Simulation summary

formula  system  method  remark  ΔE_bulk of the parent phase relative to the m-phase (P21/c) [meV per cation]
substrate-free HfO₂ film 5 cation layers thick, cut parallel to the (111) plane of the cubic Fm-3m crystal  per face and per 44 Å² cell: 2 O exchanged, each for 2 F  r2SCAN on r2SCAN+rVV10 geometries  not checked against measurements  233.2
isolated slab with 16 metal-atom layers built from bulk ferroelectric Pca21 Hf₀.₅Zr₀.₅O₂ in the (011) orientation  c-axis polarization, alternating hafnium and zirconium planes, uncovered surfaces  r2SCAN+rVV10  not checked against measurements  38.7